First-principles data

compound & system & functional & remark & result \\
\hline
gallium arsenide & Ga monovacancy adjacent to Sn on the Ga site, charge -1, spin 1/2, about C1 symmetry, nucleus: As with 4 Ga at 2.45 to 2.48 Å, 4.07 Å from the atom with the most spin, the lower in isotropic coupling's size of 2 such & PBEsol on HSE06 geometries & probably depends on the cell's size; sensitive to the k-mesh & net spin within the atom's Voronoi cell 0.033 electrons \\
magnesium oxide & Mg monovacancy adjacent to Al on the Mg site, charge 0, spin 1/2, about Cs symmetry, nucleus: O with 6 Mg at 2.08 to 2.14 Å, 2.94 Å from the atom with the most spin, mean of 2 alike & DD-PBE0 on HSE06 geometries & HSE06, which gave the structure, may spread the hole too far; its structure isn't quite that of the measured centre & isotropic part of the ¹⁷O hyperfine tensor -2.29 MHz; anisotropic part b of the ¹⁷O hyperfine interaction (A∥ = a_iso + 2b) -3.90 MHz; ¹⁷O quadrupolar coupling constant CQ -0.57 MHz; net spin within the atom's Voronoi cell 0.020 electrons \\
CH2(ad) on a Rh(111) slab preloaded with 1.9 C5H4Et groups per nm² & surface cell area 1.57 nm² & RPBE//rev-vdW-DF2 & the same calculation in rev-vdW-DF2 missed its lab check on clean surfaces & reaction energy of formation from gaseous CH4 and gaseous H2 1.06 eV \\
a free-standing (100) film of 6 cation layers cut from rutile (P42/mnm) GeO2 & 2×2 cell, with 3 HF taken up on each face per 51 Å² cell & one-shot HSE06 on r2SCAN+rVV10 orbitals and geometries & this method missed its lab check; sensitive to the arrangement of H; the k-mesh can miss a band edge & E_vac − E_VBM(bulk) on the side with the higher vacuum level 9.34 eV; E_vac − E_VBM(bulk) on the side with the lower vacuum level 8.82 eV \\
Ru(CO)2 adsorbed on Ru(0001) already carrying 7.9 CO adsorbates per square nanometre & surface cell area 1.02 nm² & optB88-vdW//rev-vdW-DF2 & the same calculation in rev-vdW-DF2 missed its lab check on clean surfaces; an adsorbed state may be short-lived; a ligand is bound by another atom than usual & adsorption energy difference from the bare surface (positive if weaker) 0.95 eV \\
(001)-oriented monoclinic ZrO2 after surface hydroxylation (7.5 × 10¹⁴ OH/cm² in bridging sites) & surface Zr atom (bonded to 6 O, and to O of the adsorbate; 1.1 Å below the adsorbate-free surface's top heavy atom) beside reacted acetic acid (split into C2H3O2 (on Zr) and H (on O)), at a coverage of 0.93/nm² & r2SCAN+rVV10 & other products may be lower & shortest Zr-O bond distance 2.07 Å; max. Zr-O bond distance 2.26 Å; Zr–O bond length to the adsorbate 2.19 Å \\
hafnium oxide & recoil event initiated on the oxygen sublattice, baddeleyite, monoclinic angle β = 99°, a < b < c, 4 Hf nearest neighbours, 192-atom box at 0 K, PKA kicked along [1 0.58 -0.25], 31° off the direction to a bonded neighbour, path passing 1.0 Å from the O atom 2.8 Å in front & r2SCAN molecular dynamics & - & maximum PKA displacement at a recoil energy of 35.7 eV 4.52 Å \\
gallium nitride & N monovacancy adjacent to Cd on the Ga site, charge +1, spin 1/2, about Cs symmetry, nucleus: Ga with 4 N at 1.89 to 1.96 Å, 3.18 Å from the atom with the most spin & r2SCAN on HSE06 geometries & this charge is never the stable one & net spin within the atom's Voronoi cell 0.000 electrons \\